DFT results

When AlBaSi (space group P-6m2, #187) is calculated with r²SCAN, the E_form is -0.47 eV/atom. When SrAlGe (space group P63/mmc) is calculated with r²SCAN, the mean Bader basin volume V_Bader of Sr is 20.5 Å³, the mean Bader basin volume V_Bader of Al is 16.4 Å³ and the mean Bader basin volume V_Bader of Ge is 39.5 Å³.